Simulation summary

Calculations on a neutral O monovacancy (site 1 of 10) in triclinic TaNbV2O10 [P1] (cell size N_atoms = 28) with r²SCAN+D3(BJ) yield a M_tot per cell of 2 μ_B and a largest atomic spin magnetic moment of 0.777 μ_B.

Calculations on a (11-20)-oriented trigonal NaLiBe2As2 surface [P-3m1] (slab thickness = 5.7 Å) with sX-LDA yield an electron affinity (EA) of 3.48 eV.

Calculations on O at the N position in a sheet of AlB2N3 (16.7% O-doped) with WC (remark: doubtful) yield an electron affinity (EA) of 2.86 eV.

Calculations on P at the N position (site 1 of 4) in monoclinic HfTi5N4O6 [Cm] (1/12 substitution) with HISS yield a calculated maximum bandgap in the neighbourhood of the Fermi energy of 2.606 eV and a calculated energy gap between occupied and unoccupied states of 2.606 eV.

Calculations on monoclinic CuMnBiSe3 [P2_1/m] with HLE16 (remark: not the ground state) yield an electron band mass of 0.24 m₀.

With OFR2, we obtain for As at the Sb position in rhombohedral Au3Sb2 [R-3m] (1/14 substitution) a DOS within ~0.4 eV of EF of 0.445 states/eV per atom.

With MACE-MPA-0 (machine-learned potential), we obtain for tetragonal Ti2Co5Cu [I4/mmm] a V/N of 11.8 Å3/atom.

Calculations on CoAu2AgIn [P3m1] with r2SCAN meta-GGA yield a calculated energy gap of 0.00 eV.

Calculations on monoclinic ZrNbNiP [P2_1/m] with r2SCAN meta-GGA yield a formation energy from the elements of -0.93 eV per atom.

Calculations on a (10-10)-oriented hexagonal Sr3PtGa3Ge2 surface [P-62m] (slab thickness = 6.2 Å) with MACE-MPA-0 (machine-learned potential) yield a γ_surf of 0.65 J/m2.

Calculations on a (10-10)-oriented hexagonal Hf3PtCu2Zn3 surface [P-62m] (slab thickness = 17.7 Å) with r2SCAN meta-GGA yield a mean nearest-neighbor separation of 2.577 Å, a slab thickness between the outermost nuclei of 16.31 Å and a shortest interatomic distance of 2.470 Å.

Calculations on Mo substituting for Ru in Lu2Ru2O7 [Fd-3m] (1 in 8) with r2SCAN meta-GGA yield a unit cell dimension a of 10.07 Å, an average bond length at the dopant site (6 nearest neighbors) of 1.967 Å and a change in average atomic volume of 0.359 %.

With r2SCAN meta-GGA, we obtain for a (100)-oriented tetragonal Ti4MoC4 surface [I4/m] (slab thickness = 6.8 Å) a work function Φ of 3.79 eV.

Calculations on MgCd2STe2 [P3m1] with r²SCAN+D4 yield a hole effective mass (harmonic mean over directions) of 0.319 m₀.

With DFT (PBEsol), we obtain for a (010)-oriented orthorhombic ScZr5Rh6 surface [Cmmm] (slab thickness = 13.8 Å) a DOS within ~0.2 eV of EF of 0.643 states/eV per atom.

With r2SCAN meta-GGA, we obtain for Ga substituting for Al (site 2 of 2) in La12AgAl3 [P4/mmm] (1 in 6) a DOS within ~0.4 eV of EF of 1.183 states/eV per atom.